DFT results

crystal & space group & system & functional & result \\
\hline
RbNaTeCl$_6$ & P312, No. 149 & -1.2% uniaxial strain along [1-100] & DFT-PBEsol & lowest zone-center optical phonon frequency (negative if imaginary) 17.66 1/cm; direction-averaged optical dielectric constant 2.892; static refractive index n(0) averaged over directions 1.700 \\
Ag$_4$TeSe & P4mm, No. 99 & - & DFT (LDA) & lowest zone-center optical phonon frequency (negative if imaginary) -25.59 1/cm \\
SbAlPAs & P$\bar{4}$m2, No. 115 & - & DFT (r2SCAN) & lowest zone-center optical phonon frequency (negative if imaginary) -93.92 1/cm \\
Zn$_3$CdO$_2$S$_2$ & C2, No. 5 & - & DFT-PBEsol & lowest zone-center optical phonon frequency (negative if imaginary) 77.89 1/cm \\
tetragonal strontium acetylide & I4/mmm, No. 139 & +1% biaxial strain in the (100) plane & DFT-PBEsol & lowest zone-center optical phonon frequency (negative if imaginary) 193.2 1/cm \\
Ba$_3$PtAu$_2$Sb$_3$ & R32, No. 155 & - & HSE03 & lowest zone-center optical phonon frequency (negative if imaginary) 48.61 1/cm \\
Al$_3$PAs$_2$ & Imm2, No. 44 & - & DFT-PBEsol & lowest zone-center optical phonon frequency (negative if imaginary) 92.18 1/cm; direction-averaged optical dielectric constant 9.099; lattice thermal conductivity (κ$_{xx}$ + κ$_{yy}$ + κ$_{zz}$)/3 at room temperature 43.54 W/m·K; average κ$_L$ at room temperature (isotopically pure) 43.54 W/m·K; static refractive index n(0) averaged over directions 3.016 \\
BaZrN$_2$ & P4/nmm, No. 129 & - & DFT (r2SCAN) & lowest zone-center optical phonon frequency (negative if imaginary) 78.28 1/cm \\